First-principles data

Compound & Case & Theory & Remark & Result \\
\hline
the reaction NH3* → NH2* + H* on Mo(110) precovered with 8.0 O per nm² & 1.12 nm² cell & r²SCAN+rVV10//rev-vdW-DF2 & not checked against measurements & ΔE$_{rxn}$ (species adsorbed separately) -0.41 eV \\
Ru(0001) bearing 8.9 terrace O per nm² & etch step *RuO3 + *O → RuO4(g) (the Ru is an adatom, and takes O from the terrace), 1.01 nm^2 surface supercell & rev-vdW-DF2//r²SCAN+rVV10 & not checked against measurements & energy change of reaction through to fully separated products 3.82 eV; reaction energy with the products still adsorbed 1.07 eV; desorption energy (E$_{des}$) of the gas-phase product 2.75 eV; ΔE$_{reaction}$ (product adsorbed, most stable form found) 0.68 eV; E$_{des}$ (from the most stable adsorbed form found) 3.14 eV \\
dissociation of adsorbed SiH$_{4}$ into adsorbed SiH$_{3}$ and H on Si-precovered Rh(111) (9.9 Si atoms per nm²) & cell cross-section 1.01 nm^2 & RPBE//rev-vdW-DF2 & not checked against measurements & ΔE$_{rxn}$ (species adsorbed separately) -0.94 eV \\
amorphous SiO2 with 4.1 OH per nm² & reaction [C4H9O3P]H* + Hf(MeCp)2Me(OMe) → [C4H9O3P]Hf(MeCp)2(OMe)* + CH4 (Hf(MeCp)2Me(OMe) = methoxo(methyl)bis(methylcyclopentadienyl)hafnium) at a full inhibitor layer of butylphosphonic acid (bound by BuPO3H2 + OH* → PC4H10O3* + H2O; 3.4 per nm²), 1.45 nm² cell & ωB97M-V//r²SCAN+rVV10 & not checked against measurements; a spectator ligand has slipped on or left its metal; one patch of a glass that a learned potential made; the slab has a lower form & reaction energy before product desorption, relative to the separated reactants -2.31 eV \\
amorphous Al2O3 with 7.2 OH per nm² & reaction [C6H6N]* + MoOCl4 → Cl* + [C6H6N]MoOCl3 at a full inhibitor layer of aniline (bound by aniline + OH* → C6H6N* + H2O; 4.5 per nm²), 1.11 nm² cell & r²SCAN+rVV10 & not checked against measurements; one patch of a glass that a learned potential made; the slab has a lower form & overall energy change of reaction from isolated reactants to isolated products -0.42 eV \\
H-terminated Si(100)-(2×1), one H per surface dimer atom & reaction Si-H* + HfCp2Me2 → Si-Me* + HfH(C5H5)2Me (HfCp2Me2 = bis(cyclopentadienyl)dimethylhafnium), simulation cell cross-section 1.18 nm² & ωB97M-V//r²SCAN+rVV10 & not checked against measurements & reaction energy before product desorption, relative to the separated reactants -0.82 eV; overall energy change of reaction from isolated reactants to isolated products -0.19 eV; product desorption energy 0.63 eV \\